First-principles data

## barium yttrium gold oxide (BaYAu₂O₅) (space group P4/mmm)
PBEsol results
mean density of states in a window of roughly ±0.2 eV centred on E_F: 0.368 states/eV per atom

## Sc2GaN3 (space group P-3m1)
AM05 results
V/N: 10.6 Å³/atom

## Ti2ZrMoC4 (space group P2/m)
r2SCAN results
V/N: 10.9 Å³/atom

## lanthanum titanium aluminum oxide (LaTiAl₂O₆) (space group I4̄2m), under an applied pressure of 1.5 GPa
MACE-MPA-0 (machine-learned potential) results
V/N: 10.2 Å³/atom

## ordered Zn₀.₅Hg₀.₅S₀.₅Te₀.₂₅Se₀.₂₅ (space group Pm)
PET-OMat-S (machine-learned potential) results
V/N: 26.7 Å³/atom

## iron cobalt nickel boride (FeCo₂NiB₄) (space group Pm)
LDA results
remark: doubtful: it includes the strain energy of another functional's geometry
heat of formation: -0.46 eV atom⁻¹

## intermetallic Ta₃Al₅ (space group Pmmm)
PET-OMAD-S (machine-learned potential) results
remark: without LO-TO splitting
highest-frequency Γ mode without LO–TO splitting: 357 cm-1

## intermetallic Zr₃Sn (space group Fm3̄m)
PET-OMat-S (machine-learned potential) results
lowest optical phonon frequency at Γ (imaginary shown as negative): 122.1 cm-1

## ordered In₀.₈₇₅Al₀.₁₂₅P₀.₇₅As₀.₂₅ (space group Pm)
PBE results
theoretical minimum direct energy gap: 0.336 eV

## bismuth(III) telluride (space group R3̄m), biaxially strained by +1.5% in the (0001) plane, cell otherwise fixed
LDA results
remark: doubtful: the gap is so narrow that the bands may be crossed or inverted
theoretical band gap: 0.12 eV
measured: unstrained Bi2Te3 (R-3m): band gap 0.15 eV (0 K)

## SnSi4C5 (space group R3m)
LAK results
directional harmonic mean hole mass ⟨1/m_h*⟩⁻¹: 0.625 mₑ

## intermetallic Ag₄Bi (space group Ccce)
PET-MAD-S 1.6 (machine-learned potential) results
V/N: 21.4 Å³/atom